Simulation summary

- CuC$_{5}$ (#164): r2SCAN+rVV10 formation energy from the elements 0.0 eV atom⁻¹
- ScAlSe₃ (No. 12): r2SCAN+rVV10 formation energy from the elements -1.5 eV atom⁻¹
- Ir$_{2}$OS$_{3}$ (#61): r2SCAN+rVV10 formation energy from the elements -0.6 eV atom⁻¹
- Bi$_{2}$SiS$_{5}$ (#139): r2SCAN+rVV10 formation energy from the elements -0.3 eV atom⁻¹
- Ag$_{2}$NbO$_{3}$ (#14): r2SCAN formation energy from the elements -1.7 eV atom⁻¹
- Zn$_{3}$SnO (#221): r2SCAN+rVV10 formation energy from the elements -0.2 eV atom⁻¹
- CrTiF8 (P21): r2SCAN+U+rVV10 formation energy from the elements -3.1 eV atom⁻¹
- Mn$_{2}$Zn (#139): r2SCAN formation energy from the elements -0.1 eV atom⁻¹
- ZrAu$_{2}$Al$_{2}$ (#216): r2SCAN formation energy from the elements -0.5 eV atom⁻¹
- Gd$_{2}$MoO$_{5}$ (#83): r2SCAN formation energy from the elements -3.2 eV atom⁻¹
- W$_{5}$O$_{2}$N$_{6}$ (#194): HSE06 formation energy from the elements -0.8 eV atom⁻¹
- YHg$_{2}$ (#191): r2SCAN formation energy from the elements -0.5 eV atom⁻¹
- Bi$_{2}$CuO$_{4}$ (#130): r2SCAN+U formation energy from the elements -1.2 eV atom⁻¹
- Cs$_{5}$CuGaSb$_{3}$ (#160): r2SCAN+rVV10 formation energy from the elements -0.4 eV atom⁻¹
- Fe$_{2}$Co$_{4}$AlGe (#123): r2SCAN formation energy from the elements -0.3 eV atom⁻¹
- VWO$_{4}$ (#60): r2SCAN formation energy from the elements -2.4 eV atom⁻¹
- Lu$_{2}$MgSnO$_{6}$ (#14): PBE0 formation energy from the elements -2.9 eV atom⁻¹
- BaCd$_{2}$(AsO$_{4}$)$_{2}$ (#148): r2SCAN formation energy from the elements -1.8 eV atom⁻¹
- BeS (#186): r2SCAN formation energy from the elements -1.2 eV atom⁻¹; vs experiment: BeS (F-43m): formation enthalpy -55.8 kcal/mol, or -1.21 eV/atom (298 K)
- WOI$_{2}$ (#59): r2SCAN+rVV10 formation energy from the elements -0.9 eV atom⁻¹
- Na$_{4}$CdO$_{3}$ (#2): r2SCAN+rVV10 formation energy from the elements -1.4 eV atom⁻¹
- Fe$_{3}$(PO$_{4}$)(OH)$_{6}$·3H$_{2}$O (#160): r2SCAN+U+rVV10 formation energy from the elements -1.4 eV atom⁻¹
- In$_{2}$AlO$_{4}$ (#63): r2SCAN formation energy from the elements -2.1 eV atom⁻¹
- Ca$_{2}$RhO$_{5}$ (#33): r2SCAN formation energy from the elements -1.9 eV atom⁻¹